DFT results

With DFT-HSE06, we obtain for the B<sub>Si</sub>-H<sub>i</sub> associate in sinoite (Si<sub>2</sub>N<sub>2</sub>O) (charge +1, spin 1/2, about C1 symmetry, nucleus: N with 1 B at 1.52 Å and 2 Si at 1.73 to 1.74 Å, 2.57 Å from the atom with the most spin) a PAW-sphere p spin population of the atom of 0.055 electrons.

With PBE0-D3(BJ)//ωB97X-D3(BJ), we obtain for the gas-phase dissociative electron attachment e⁻ + SnOCl → SnO + Cl⁻ (remark: not checked against measurements) a reaction threshold energy from thermochemistry at 0 K of -1.42 eV.

With HSE06 on r2SCAN geometries, we obtain for an In atom (neighbours O at 2.12, 2.17, 2.19 and 2.22 Å; H at 1.83 Å; nearest metal In at 3.13 Å; 1.83 Å from the defect) at an O vacancy holding one H (charge +1; as H on metal; the missing O was bonded to 3 In; nearest metals In at 2.1 Å, In at 2.3 Å, In at 3.1 Å, In at 3.7 Å and In at 3.9 Å) in amorphous In2O3 (remark: such values missed their lab check, which had only other elements; a learned potential made the glass; includes a lasting rearrangement of the glass) a ¹¹⁵In NMR quadrupolar coupling parameter C_Q of 159 MHz and a quadrupolar asymmetry of 0.56.

Calculations on an F atom (bonded to Si of the surface; one of 2 alike) of reacted SF6 (split into F4S (with no bond to the surface) and 2 × F (on Si)) on OH- and H-passivated Si(100)-2×1 (one of each per dimer, OH lining one side of the row and H the other) (0.85 nm⁻² coverage) with r2SCAN ΔSCF on r2SCAN+rVV10 geometries (remark: its lab check passed, but had no case like this; other products may be lower) yield a F 1s core ionization energy (relative to the vacuum level of the surface with no adsorbate, calibrated using one experimental peak) of 690.16 eV.

With HSE06+rVV10 on r2SCAN+rVV10 geometries, we obtain for single Cr atom on free-standing ML 1H-MoSe<sub>2</sub> with one empty Se column (remark: the same calculation in r2SCAN+rVV10 missed its lab check) an adsorption energy at the most stable site, relative to the isolated atom (positive = bound) of 2.66 eV, a relative energy of the permeation transition state (reference: isolated atom) of 0.33 eV, an energy change from an adatom on the pristine sheet to the most stable site of -1.63 eV and a transition-state energy of through-layer migration, adatom on the pristine layer as reference of 1.36 eV.

Calculations on the aqueous equilibrium [MoO3(OH)]⁻ + C2H6O2 ⇌ [MoO3(C2H5O2)]⁻ + H2O (ligand, in any protonation state: ethylene glycol) with r2SCAN-D4/SMD//B3LYP-D4 with 12 explicit outer waters (remark: not checked against measurements, and ωB97M-V/SMD's mean absolute error on binding constants is 1.8 log units) yield a log_10 K (25 °C) of -1.3.

With RPBE//rev-vdW-DF2, we obtain for cleavage of oxygen from surface-bound WOI, with WI and O both staying adsorbed, on tetragonal WSi<sub>2</sub>(112) terminated by silicon (remark: this method puts whole depositions too far uphill; the surface itself rearranges) a ΔE<sub>rxn</sub> (species adsorbed separately) of 0.06 eV.

Calculations on the reaction HF(g) → F(surface) + 1/2 H2(g) on initially bare CoSi2(111), ending in a Si-Co-Si trilayer, after adsorbing 24.6 F per nm² (1.10 nm² cell) with rev-vdW-DF2//r2SCAN+rVV10 (remark: not checked against measurements; a rebuilt layer, which a real surface needn't reach) yield an average ΔE of reaction over the coverage range from zero to the present coverage of -1.12 eV.

Calculations on scission of chemisorbed SiClF<sub>3</sub> into adsorbed SiClF<sub>2</sub> and adsorbed F on CsCl-type RuSi(110) with Ru/Si termination with RPBE//rev-vdW-DF2 (remark: not checked against measurements) yield a ΔE<sub>rxn</sub> (species adsorbed separately) of -0.22 eV.

With scalar-relativistic MP2, we obtain for the Pd–Pd pair (neutral atoms, isolated) (lowest electronic state found, relative to the separated-atom limit) (remark: not checked against measurements) an E<sub>int</sub> at R = 1 Å of 212.7 eV, an E<sub>int</sub> at R = 1.1 Å of 135.7 eV, an E<sub>int</sub> at R = 1.2 Å of 87.02 eV, an E<sub>int</sub> at R = 1.3 Å of 55.73 eV, an E<sub>int</sub> at R = 1.4 Å of 35.15 eV and an E<sub>int</sub> at R = 1.5 Å of 21.24 eV.

Calculations on In4PbBi3 [I4/mcm] with DFT-r2SCAN (remark: without dispersion, so weakly bound layers or chains may lie too far apart) yield a lattice parameter along the a axis of 8.473 Å and a c lattice constant of 13.286 Å.

Calculations on polar orthorhombic Hf<sub>0.5</sub>Zr<sub>0.5</sub>O<sub>2</sub> (space group 29) with cation-site Sc at 6.25% and compensating O vacancies on 1.56% of the O sublattice (epitaxially strained to the (111) plane of the polar phase at -3% biaxial strain, in its own lowest-energy orientation, single Hf<sub>15</sub>Zr<sub>15</sub>Sc<sub>2</sub>O<sub>63</sub> SQS) with DFT-r2SCAN (remark: not checked against measurements) yield a shortest cell edge in the pseudocubic setting of 5.009 Å, a b<sub>pc</sub> (a<sub>pc</sub> ≤ b<sub>pc</sub> ≤ c<sub>pc</sub>) of 5.044 Å and a longest pseudocubic lattice constant of 5.184 Å.

With r2SCAN+rVV10 on rev-vdW-DF2 geometries, we obtain for an ordered monolayer of the phosphonic acid C12H27O3P (R-PO(OH)2 → RPO3H* + H*, R = dodecyl, H* on a surface anion) on bare rutile TiO2(110) (2.61 molecules/nm², 1 per cell) (remark: not checked against measurements; sensitive to the slab's thickness) a ΔE<sub>rxn</sub> per molecule (vs uncoated surface + gas, negative if favourable) of -3.78 eV.

With r2SCAN-D4/SMD//B3LYP-D4 with no outer waters, we obtain for the aqueous complexation reaction [Ni(NH<sub>3</sub>)<sub>5</sub>(H<sub>2</sub>O)]2+ + NH<sub>3</sub> = [Ni(NH<sub>3</sub>)<sub>6</sub>]2+ + H<sub>2</sub>O (remark: the same calculation in ωB97M-V/SMD missed its lab check; the method's mean absolute error on like measurements is 8.8 log units) a decadic logarithm of the complexation constant at 25 °C of 2.0.

With r2SCAN+rVV10, we obtain for a free-standing (-111) slab of monoclinic (P21/c) HfO<sub>2</sub> with 5 cation layers (HF coverage of 4 per 44 Å² on each side) (remark: not checked against measurements) an effective coordination number (ECN) in cation layer 1 from the surface, top and bottom averaged of 7.1, an effective coordination number (ECN) in cation layer 2 from the surface, top and bottom averaged of 6.7 and an effective coordination number (ECN) in cation layer 3 from the surface, top and bottom averaged of 6.7.

Calculations on Si–O bond scission in aqueous SiF<sub>3</sub>-OSi(OH)<sub>3</sub>, a molecular model of SiO<sub>2</sub>, by H2O with the aid of NH<sub>3</sub> (explicit solvation by 3 further H2O, 1 mol dm⁻³ etchant, by an associative mechanism) with LC-ωPBE-D3(BJ)/SMD//B3LYP-D4 (remark: this method missed its lab check) yield a Δ‡G at 25 °C (greatest increase from the reactants or any preceding local minimum) of 60.5 kJ/mol and a base-10 logarithm of the per-bond Eyring rate in s⁻¹ at 25 °C and an etchant concentration of 1 mol L⁻¹ of 2.2.

Calculations on the gas-phase dissociation MoHCl4 → MoHCl3 + Cl with r2SCAN-D4//ωB97X-D3(BJ) (remark: not checked against measurements) yield a bond strength (BDE, 0 K) of 2.52 eV.

With r2SCAN-D4//ωB97X-D3(BJ), we obtain for gaseous La(SH) (name: (sulfanyl)lanthanum) a relative electronic energy of the triplet (singlet = 0) of 0.01 eV.

With DFT-PBEsol, we obtain for interstitial N at the (131) twin boundary in C54 TiSi<sub>2</sub> (Γ = 1/0.73 atoms/nm², orthorhombic axes labelled so that a < b < c) (remark: not checked against measurements) an E<sub>seg</sub>,min (bulk interstitial reference in TiSi<sub>2</sub>, negative = bound) of -1.08 eV.

With ωB97M-V//r2SCAN+rVV10 with a CCSD(T) cluster correction, we obtain for the reaction GeH4(g) + H* → GeH3* + H2(g) (exchange with a surface group; the molecule's Ge atom gives one of its own H atoms to the leaving group, and takes the surface's) at a surface Si atom on H-terminated Si(001)-(2×1) with one subsurface Ge atom directly below the reaction site (2.36 nm² supercell) (remark: not checked against measurements; a lower path may exist) an activation barrier relative to the adsorbed state of 2.24 eV, a relative energy of the transition state (zero = separated reactants) of 1.97 eV, a reverse barrier from the adsorbed products of 2.33 eV and an overall energy barrier including desorption (largest rise from any state to a later one) of 2.24 eV.

With HSE06 on r2SCAN geometries, we obtain for an H atom (neighbours Ga at 1.64 Å (which has 3 O), Zn at 1.86 Å (2 O); nearest O at 2.53 and 2.73 Å) at an O vacancy holding one H (charge -1; as H on metal; the missing O was bonded to 1 In, 2 Ga and 1 Zn; nearest metals Zn at 1.8 Å, Ga at 2.2 Å, Ga at 2.4 Å, In at 2.5 Å and Ga at 2.9 Å) in glassy InGaZnO<sub>4</sub> (remark: such values missed their lab check, which had only other elements; a learned potential made the glass; it may ionize in a larger cell; metals trap two of the electrons, and in HSE06 such forms are almost never as stable as charge +1; includes a lasting rearrangement of the glass) a C_Q (e²qQ/h) of ²H of 0.053 MHz and a quadrupolar asymmetry of 0.36.

With DFT-r2SCAN, we obtain for the Cu_Al substitutional defect at the (101) symmetric [010]-tilt grain boundary in θ-CuAl<sub>2</sub> (areal concentration: one antisite defect in every 0.92 nm²) (remark: not checked against measurements; a lower structure of the clean boundary exists) an antisite-induced change in the ideal work of separation, per antisite atom, in the Rice-Wang model (negative if cohesion is weakened), antisite atom at the lowest-energy site on either fracture surface of 0.48 eV, a work-of-separation change per unit area with the antisite atom at its lowest-energy site on either fracture surface of 0.08 J m⁻² and an E<sub>seg</sub>,FS (antisite, bulk CuAl<sub>2</sub> substitutional site to most stable site on either fracture surface, negative if bound) of -0.06 eV.

Calculations on CH<sub>3</sub>N(CH)CH<sub>3</sub>* → N(CH<sub>3</sub>)<sub>2</sub>* + CH* on Al/Ni-terminated NiAl(110) with rev-vdW-DF2 yield a C-N bond length in the transition state (breaking bond) of 2.21 Å, a ν‡ (magnitude of the imaginary frequency, fixed slab) of 176 cm⁻¹, a Q<sub>ads</sub>^TS (Bader, net) of -1.34 e and a ZPE correction to E<sub>a</sub>,fwd of -0.11 eV.

Calculations on the reaction cyclo[C(CH2CH3)CH2CH2CHCH]* → EtCpH* + H* on Ni/Si-terminated NiSi(010) (axes b < a < c) (EtCpH: 1-ethylcyclopentadiene) with rev-vdW-DF2 (remark: not checked against measurements) yield a ΔE<sub>rxn</sub> (species adsorbed separately) of -0.50 eV.

With DFT-PBEsol, we obtain for randomly distributed Si vacancies in PtSi [Pnma, orthorhombic] (6.0 defects per 100 lattice sites, i.e. 12% of the Si sublattice) (remark: the perfect host distorts too; a cell changed shape, which a film might not allow) a d<sub>min</sub>(Si–Si) of 2.62 Å, a minimum interatomic distance r<sub>min</sub> for Si-Pt pairs of 2.28 Å and a d<sub>min</sub>(Pt–Pt) of 2.59 Å.

Calculations on adsorbed H<sub>2</sub> on the Al-terminated (100) surface of RuAl at a preadsorbed Al coverage of 7.4 atoms nm⁻² (supercell area of 1.07 nm²) with r2SCAN+rVV10//rev-vdW-DF2 (remark: the same calculation in rev-vdW-DF2 missed its lab check on clean surfaces; a stray imaginary mode, so a lower structure may lie near) yield an adsorption energy (negative values indicate binding) of -0.09 eV and a change in adsorption energy relative to the clean surface (positive = weaker binding) of -0.04 eV.

Calculations on lone antimony adatom on suspended monolayer graphene with a single C vacancy whose 3 bordering atoms are all nitrogen substitutionals with HSE06+rVV10 on r2SCAN+rVV10 geometries (remark: the same calculation in r2SCAN+rVV10 missed its lab check) yield an adsorption energy at the most stable site, relative to the isolated atom (positive = bound) of 2.49 eV, a relative energy of the permeation transition state (reference: isolated atom) of 2.07 eV, an energy change from an adatom on the pristine sheet to the most stable site of -2.30 eV and a transition-state energy of through-layer migration, adatom on the pristine layer as reference of 2.26 eV.

Calculations on C<sub>i</sub> in V [Im-3m, cubic] (most favorable C site, 6-fold coordinated by V, μ_C = μ(diamond)) with DFT-r2SCAN (remark: this method missed its lab check on heats of solution; run without spin, though r2SCAN would give the crystal moments) yield a dissolution energy neglecting zero-point vibrations of -1.25 eV.

With LAK on r2SCAN geometries, we obtain for an O atom (bonded to 1 In and 2 Ga; 3.04 Å from the defect) at an O vacancy holding one H (charge +1; as H on metal; the missing O was bonded to 3 Ga and 1 Zn; nearest metals Ga at 1.8 Å, Ga at 2.2 Å, Ga at 2.3 Å, Zn at 2.3 Å and Ga at 2.9 Å) in amorphous In-Ga-Zn oxide (In:Ga:Zn = 1:3:2) (remark: such values missed their lab check; a learned potential made the glass) a ¹⁷O quadrupole coupling C_Q (eQV_zz/h) of 3.87 MHz.

With CCSD(T)//ωB97X-D3(BJ), we obtain for the gas-phase dissociative electron attachment e⁻ + SnMe2Et → SnMe2⁻ + C2H5 (remark: not checked against measurements) a reaction threshold energy from thermochemistry at 0 K of 0.73 eV.

Calculations on the initial uptake of RuO4 after the inhibitor pivalic acid (100 Pa; a full layer wherever it stays) on uncovered Cu(111) compared with a SiOCH surrogate, methylated amorphous SiO<sub>2</sub> carrying 2.8 Si-bound CH<sub>3</sub> and 1.4 OH per nm² (precursor pressure at the surface 10 Pa) with transition-state theory on rev-vdW-DF2//r2SCAN+rVV10 (no better than guessing on published processes) (remark: this method missed its lab check on sticking probabilities; first steps on ideal surfaces, not a film's selectivity; one patch of a glass that a learned potential made; the slab may have a lower form; this approach missed its lab check on selectivity; uptake on Cu(111) is rough; uptake on SiOCH may be too low) yield a log10 of the uptake rate ratio of Cu(111) to SiOCH at 150 °C of 13.8, a log10 of the uptake rate ratio of Cu(111) to SiOCH at 250 °C of 11.9 and a log10 of the uptake rate ratio of Cu(111) to SiOCH at 350 °C of 10.6.

Calculations on the gas-phase reaction AlCl3(PMe3) → AlCl3 + PMe3 with ωB97M(2)//PBE0-D3(BJ) (remark: this method missed its lab check) yield a bond dissociation enthalpy (BDE) at 298 K of 148.5 kJ/mol.